compound; system; functional; remark; result
elementary step Co(CO)3(NO)* → Co(CO)2(NO)* + CO* on CoSi(100) (Co/Si termination) precovered with 4.3 I per nm²; A = 1.17 nm²; harmonic transition-state theory on r²SCAN+rVV10//rev-vdW-DF2; "the same calculation in rev-vdW-DF2 missed its lab check on clean surfaces' barriers; the barrier may be far too high, as the top wasn't joined to the reactant; any barrier to entering the layer is left out; no saddle, as the path falls straight to the products; the slab's lower magnetic state isn't used; may be too fast, as any rise to the separated fragments isn't counted"; log10(sr) at 300 °C, with sr the reactive sticking coefficient without blocking by the layer 0.0
reaction Ir(Me-amd)(CO)2* → Ir(Me-amd)(CO)* + CO* on Ir(111) precovered with 11.2 Al per nm²; 1.61 nm² cell, Me-amd: N,N'-dimethylacetamidinate; harmonic transition-state theory on RPBE//rev-vdW-DF2; "the barrier may be far too high, as the path may not begin at the reactant's lowest pose; the surface itself rearranges; the search may have missed a lower arrangement of the layer; may be too fast, as any rise to the separated fragments isn't counted"; common logarithm of the reaction probability per molecule striking the surface from the gas at 300 °C -4.3
chlorine transfer to the surface (WCl6* → WCl5* + Cl*) on tetragonal WSi2(112) with Si termination and an initial Cl adatom density of 6.4 nm⁻²; A = 1.24 nm²; harmonic transition-state theory on rev-vdW-DF2; "this method missed its lab check on clean surfaces' barriers; the layer has a lower arrangement that the search missed; the barrier may be too high, as the path starts above the reactants' lowest state; the surface itself rearranges; the layer rearranges into a higher form than its reference, and a lower one may exist; may include a further rebuilding of the surface; any barrier to entering the layer is left out; may be too fast, as any rise to the separated fragments isn't counted"; log10(sr) at 300 °C, with sr the reactive sticking coefficient without blocking by the layer -1.5
the reaction SiHCl3* → SiCl3* + H* on Si-terminated NbSi2(10-12) precovered with 16.3 F per nm²; 1.53 nm² cell; harmonic transition-state theory on rev-vdW-DF2; "this method missed its lab check on clean surfaces' barriers; the layer has a lower arrangement that the search missed; the barrier may be too high, as the path starts above the reactants' lowest state; the surface itself rearranges; the layer rearranges into a higher form than its reference, and a lower one may exist; may include a further rebuilding of the surface; may be too fast, as any rise to the separated fragments isn't counted"; log10(sr) at 300 °C, with sr the reactive sticking coefficient without blocking by the layer -31.6